Ag2CdSiSe4 [I-42m], Pt substituting for Ag, 1 in 8 | PBEsol | calculated gap between filled and empty levels 0.000 eV
In$_5$GaAl$_2$As$_8$ [Pm] | PBEsol | calculated gap between filled and empty levels 0.114 eV
NbSe$_2$IBr [P$\bar{1}$], Te-for-I substitution, 1 of 6 replaced | MN15-L | calculated gap between filled and empty levels 0.825 eV
InGa$_3$As$_4$ [Pm], Ge-for-As substitution (site 3 of 4), 1 of 16 replaced | BEEF-vdW | calculated gap between filled and empty levels 0.000 eV
Cs$_4$KLiFe$_2$F$_{12}$ [R$\bar{3}$m], Mn-for-Fe substitution, 1 of 4 replaced | r2SCAN (remark: doubtful: two programs disagree under PBEsol) | calculated gap between filled and empty levels 1.261 eV
Ge5Si [P2/m], Ga substituting for Si, 1 in 8 | PBEsol | calculated gap between filled and empty levels 0.000 eV
YAlO3 [Pnma], Pd substituting for Al, 25% Pd | DD-PBE0 | calculated gap between filled and empty levels 3.479 eV | net spin moment of the cell 1 μB | largest spin moment on one atom 0.616 μB
stannite-type Cu$_2$ZnGeTe$_4$, Nb-for-Cu substitution, 1 of 8 replaced | HSE06 (remark: doubtful: the moment doesn't fit the electron count, so bands are partly filled on this k-mesh) | calculated gap between filled and empty levels 0.000 eV | net spin moment of the cell 0.750 μB | largest spin moment on one atom 0.923 μB
V5S8 [C2/m], Zr substituting for V (site 1 of 3), 1 in 10 | r2SCAN+D3(BJ) | calculated gap between filled and empty levels 0.091 eV
MnZnCr4S8 [I-4m2], Ti substituting for Cr, 1 in 8 | PBEsol | calculated gap between filled and empty levels 0.000 eV
NbIrCuAl [F$\bar{4}$3m] | r2SCAN | calculated gap between filled and empty levels 0.110 eV
In$_8$Te$_3$Se$_4$S [P3m1], P-for-Se substitution (site 3 of 4), 1 of 12 replaced | HSE06+D3(BJ) | calculated gap between filled and empty levels 0.000 eV | largest spin moment on one atom 0.204 μB
BaH$_2$Cu$_3$V$_2$O$_{10}$ [C2/m], P-for-O substitution (site 1 of 4), 1 of 20 replaced | HSE06 (remark: not the ground state) | calculated gap between filled and empty levels 1.250 eV | net spin moment of the cell 3 μB | largest spin moment on one atom 0.723 μB
Sn$_6$S$_2$SeTe$_3$ [C2/m], Br-for-Te substitution (site 2 of 2), 1 of 9 replaced | PBEsol | calculated gap between filled and empty levels 0.000 eV
ZrTiSi2Se2 [P4mm], neutral Si-on-Se antisite (4-fold site), 24-atom cell | HSE06 | calculated gap between filled and empty levels 0.000 eV
Sn$_4$Ge$_2$STe$_5$ [P3m1], Cl-for-Te substitution (site 5 of 5), 1 of 20 replaced | PBEsol | calculated gap between filled and empty levels 0.000 eV